Calculated properties

1. monoclinic ZrO2, gallium dopant on a zirconium site, charge +1, spin 1, about C1 symmetry, nucleus: Zr with 7 O at 2.06 to 2.27 Å, 3.72 Å from the atom with the most spin: PBEsol on HSE06 geometries (remark: a lower, rearranged state exists) Voronoi spin population of the atom -0.016 electrons
2. hexagonal La2O3 (P-3m1, trigonal), aluminum dopant on a lanthanum site paired with an aluminum dopant on a lanthanum site, charge +1, spin 1/2, about C1 symmetry, nucleus: La with 7 O at 2.35 to 2.88 Å, 2.75 Å from the atom with the most spin, mean of 2 alike: DFT-HSE06 Voronoi spin population of the atom -0.004 electrons, atomic d spin population ρ_d (PAW sphere) -0.002 electrons